First-principles data

Task: estimate the r2SCAN+rVV10 result for a freestanding ZrO₂ membrane with (110) faces and 6 cation layers, derived from the tetragonal P42/nmc polymorph (indexed on a 3.6 × 3.6 × 5.2 Å cell, at +1.5% biaxial strain, bare, held to its symmetry) (remark: this method missed its lab check; keeps its phase only while its symmetry is held).
Answer: interlayer relaxation between cation layers 1 and 2 relative to the bulk (numbered from the surface, averaged over both faces) 2.2 %, interlayer relaxation between cation layers 2 and 3 relative to the bulk (numbered from the surface, averaged over both faces) 1.2 % and interlayer relaxation between cation layers 3 and 4 relative to the bulk (numbered from the surface, averaged over both faces) 0.8 %

Q: What does r2SCAN+rVV10 give for a polar o-phase (Pca21) Hf₀.₅Zr₀.₅O₂ (011) film with 8 layers of metal ions and vacuum on both sides (polar axis c, Hf and Zr in alternate planes, with 2 × (O replaced by 2 F) on each face per 37 Å² cell) (remark: not checked against measurements)?
A: The relative change in interlayer spacing from the bulk value for cation layers 1 and 2 (layer 1 at the positive face of the polarisation) is -6.2 %, the relative change in interlayer spacing from the bulk value for cation layers 2 and 3 (layer 1 at the positive face of the polarisation) is 2.8 %, the relative change in interlayer spacing from the bulk value for cation layers 3 and 4 (layer 1 at the positive face of the polarisation) is 0.1 %, the relative change in interlayer spacing from the bulk value for cation layers 4 and 5 (layer 1 at the positive face of the polarisation) is 1.5 %, the relative change in interlayer spacing from the bulk value for cation layers 5 and 6 (layer 1 at the positive face of the polarisation) is 0.0 % and the relative change in interlayer spacing from the bulk value for cation layers 6 and 7 (layer 1 at the positive face of the polarisation) is 0.4 %.

Task: estimate the r2SCAN+rVV10 result for an M-phase (P21/c) HfO₂ (001) film with 6 layers of metal ions and vacuum on both sides (with 1 HF taken up on each face per 26 Å² cell) (remark: not checked against measurements).
Answer: interlayer relaxation between cation layers 1 and 2 relative to the bulk (numbered from the surface, averaged over both faces) 0.9 %, interlayer relaxation between cation layers 2 and 3 relative to the bulk (numbered from the surface, averaged over both faces) 0.5 % and interlayer relaxation between cation layers 3 and 4 relative to the bulk (numbered from the surface, averaged over both faces) 0.6 %

Task: estimate the r2SCAN+rVV10 result for an unsupported w-ZnO(101̄0) film (P6_3mc, 6 cation layers) (2×1 cell, with 1 × (O replaced by 2 F) on each face per 34 Å² cell) (remark: not checked against measurements).
Answer: interlayer relaxation between cation layers 1 and 2 relative to the bulk (numbered from the surface, averaged over both faces) 0.4 %, interlayer relaxation between cation layers 2 and 3 relative to the bulk (numbered from the surface, averaged over both faces) -0.1 % and interlayer relaxation between cation layers 3 and 4 relative to the bulk (numbered from the surface, averaged over both faces) 0.0 %

Task: estimate the r2SCAN+rVV10 result for a free-standing (010) film of 5 cation layers cut from θ (C2/m) Al2O3 (indexed on a 11.8 × 2.9 × 5.6 Å cell, bare) (remark: this method missed its lab check; it may have no barrier to the lower form; only metastable).
Answer: interlayer relaxation between cation layers 1 and 2 relative to the bulk (numbered from the surface with the higher vacuum level) 10.5 %, interlayer relaxation between cation layers 2 and 3 relative to the bulk (numbered from the surface with the higher vacuum level) -8.0 %, interlayer relaxation between cation layers 3 and 4 relative to the bulk (numbered from the surface with the higher vacuum level) 14.2 % and interlayer relaxation between cation layers 4 and 5 relative to the bulk (numbered from the surface with the higher vacuum level) -27.3 %

Q: What does r2SCAN+rVV10 give for a free-standing rutile (P42/mnm) TiO₂(001) slab with 5 cation layers (bare) (remark: this method missed its lab check)?
A: The interlayer relaxation between cation layers 1 and 2 relative to the bulk (numbered from the surface, averaged over both faces) is -26.2 % and the interlayer relaxation between cation layers 2 and 3 relative to the bulk (numbered from the surface, averaged over both faces) is 12.9 %.

Task: estimate the r2SCAN+rVV10 result for a free-standing (0001) film of 6 cation layers cut from layered hexagonal (P63/mmc) GaN (indexed on a 3.3 × 3.3 × 4.7 Å cell, bare) (remark: this method missed its lab check).
Answer: interlayer relaxation between cation layers 1 and 2 relative to the bulk (numbered from the surface, averaged over both faces) -4.1 %, interlayer relaxation between cation layers 2 and 3 relative to the bulk (numbered from the surface, averaged over both faces) 0.9 % and interlayer relaxation between cation layers 3 and 4 relative to the bulk (numbered from the surface, averaged over both faces) -0.5 %

Q: What does r2SCAN+rVV10 give for a free-standing (100) film of 6 cation layers cut from cubic (fluorite, Fm-3m) CeO2 (with 3 H2O taken up on each face per 29 Å² cell) (remark: not checked against measurements; some molecules are loosely bound and turn easily; sensitive to the arrangement of H)?
A: The interlayer relaxation between cation layers 1 and 2 relative to the bulk (numbered from the surface with the higher vacuum level) is 0.0 %, the interlayer relaxation between cation layers 2 and 3 relative to the bulk (numbered from the surface with the higher vacuum level) is 0.0 %, the interlayer relaxation between cation layers 3 and 4 relative to the bulk (numbered from the surface with the higher vacuum level) is 0.0 %, the interlayer relaxation between cation layers 4 and 5 relative to the bulk (numbered from the surface with the higher vacuum level) is 0.0 % and the interlayer relaxation between cation layers 5 and 6 relative to the bulk (numbered from the surface with the higher vacuum level) is 0.0 %.